HfV₃Al₂C₂ (P3m1), neutral vanadium monovacancy (v_V) (site 3 of 3), 32-atom cell, from the pure elements by rev-vdW-DF2 (remark: doubtful: it includes the strain energy of another functional's geometry) => energy of formation 3.82 eV
pyrite-type PtN2, Cl substituting for Pt, 1 in 8 by PBEsol => substitution energy E_sub 5.57 eV
Fe3Ni2 (Pmna), (100) surface, 6.0 Å film by LDA => work function φ 4.85 eV
rock-salt TiC (Fm-3m) by MS-B86bl => electronic DOS in a window of about ±0.4 eV centered on the Fermi energy 0.143 states/eV per atom
CaTiN₂ (Pmmn) by r2SCAN => formation enthalpy -1.65 eV atom⁻¹
CaZnAsCl (R3̄m), two-dimensional crystal, 1 layer by HSE06+D3 => avg. NN distance rNN 2.630 Å, out-of-plane distance between the outermost atoms 9.807 Å, length of lattice vector a 4.126 Å
In₄GaTe₄Se (Imm2) by PBEsol => electronic DOS in a window of about ±0.4 eV centered on the Fermi energy 0.428 states/eV per atom
Ca₄Zn₃Sn (R3̄m), (101̄0) facet, 7.5 Å film by HISS => electronic DOS in a window of about ±0.2 eV centered on the Fermi energy 0.550 states/eV per atom
MgGeP2 (I-42d), Pb substituting for Ge, 12.5% Pb by HISS+SOC => theoretical width of the largest electronic gap close to EF 2.365 eV, theoretical energy separation between the highest filled and lowest empty states 2.365 eV [expt.: undoped MgGeP2 (sphalerite, F-43m): band gap 2.0 eV]
Mg4RhGa (I4/mcm), neutral Mg vacancy, 24-atom cell, from the pure elements by PET-OMAD-S (machine-learned potential) => energy of formation 1.11 eV
Ta2WMoSe8 (P-6m2), Cl substituting for Se (site 2 of 4), 1 in 32 by rMS-RPBEl => electronic DOS in a window of about ±0.4 eV centered on the Fermi energy 0.381 states/eV per atom
BeZn₂Te₃ (Imm2), (100) facet, 10.4 Å film by PBEsol+D3 (remark: doubtful: it includes the strain energy of another functional's geometry) => surface energy 0.60 J/m^2
Co₆Pd₂FeNi (Amm2) by r2SCAN (remark: doubtful: it includes the strain energy of another functional's geometry) => mixing energy relative to Co₃PdNi and Co₃PdFe in the Cmcm structure 2.425 meV/atom
indium phosphide (InP) by r2SCAN => length of lattice vector a 5.905 Å [expt.: a = 5.87 Å (300 K)]
Mg₂MnIr₅B₂ (P4/mbm), Ru dopant on an Ir site (RuIr) (4-fold site), 1 in 20 by SevenNet-0 (machine-learned potential) (remark: not the ground state) => substitution energy E_sub 0.05 eV
Mg₃Zn₂ (Immm), (100) facet, 4.4 Å film by LDA (remark: doubtful) => electronic DOS in a window of about ±0.2 eV centered on the Fermi energy 0.426 states/eV per atom
Ta₅NbW₃Ru₃ (Pm), neutral W monovacancy (VW) (site 3 of 3), 24-atom cell by PBEsol (remark: doubtful: the average over energy may be far from the value at the Fermi level itself, and can even change the other way) => electronic DOS in a window of about ±0.4 eV centered on the Fermi energy 0.512 states/eV per atom
CaZrAs₂O₈ (C2/m) by PBEsol => εs 15.8
GdNi2O4 (I41/a), neutral O interstitial, 28-atom cell by HISS => net spin magnetisation per cell 32 μB, maximum site-projected spin moment 6.928 μB
Ga₆PSb₄As (C2) by r2SCAN => conduction-band effective mass 0.04 m_e
RbBC4N4 (I41/a), Ge substituting for B, 1 in 4 by DD-r2SCANH => net spin magnetisation per cell 1 μB
Zr₃IrRh₂Zn₃ (P6̄2m) by vdW-DF3-opt1 => electronic DOS in a window of about ±0.2 eV centered on the Fermi energy 0.802 states/eV per atom
W6Ag (R-3), (10-10) surface, 3.4 Å film by r2SCAN => electronic DOS in a window of about ±0.2 eV centered on the Fermi energy 0.940 states/eV per atom
Pd₂GeO₆ (C2/m), two-dimensional crystal, 3 layers by PBEsol => conduction-band effective mass 1.07 m_e
Mg3PdAl3SnGe (P-6) by r2SCAN => formation enthalpy -0.33 eV atom⁻¹
CaRhAsF (P4/nmm), (100) facet, 10.0 Å film by HSE06 (remark: doubtful) => work function φ 3.66 eV
Pb3S2Te (P-1), I substituting for Te, 1 in 4 by r2SCAN+rVV10 (remark: doubtful: it includes the strain energy of another functional's geometry) => substitution energy E_sub 0.09 eV
yttrium oxide (Y₂O₃) (R3̄c) by PBEsol => mass density 5.251 g/cm^3, avg. NN distance rNN 2.224 Å, length of lattice vector a 5.753 Å, unit-cell parameter c 14.95 Å, mean interatomic distance between yttrium and its 6 nearest neighbouring atoms 2.280 Å [expt.: Y2O3 (Ia-3): density 5.01 g/cm³ (theoretical density)]
LuAuSi (P6̄m2), (112̄0) facet, 6.4 Å film by BEEF-vdW (remark: doubtful) => electronic DOS in a window of about ±0.2 eV centered on the Fermi energy 0.373 states/eV per atom
Hf₂Zr₂C₃ (P1̄), N dopant on a C site (NC) (next to 3 Hf and 3 Zr), 1 in 12 by r2SCAN => substitution energy E_sub -1.86 eV
ZrGe₂N₄ (Cc), In dopant on a Zr site (InZr), 25% In by r2SCAN+D3(BJ) => net spin magnetisation per cell 1 μB, maximum site-projected spin moment 0.544 μB
lithium metasilicate (Li₂SiO₃) (Cmc2₁) by PBEsol => formation enthalpy -2.62 eV atom⁻¹ [expt.: formation enthalpy -1649.5 kJ/mol, or -2.8493 eV/atom (orthorhombic, 298.15 K)]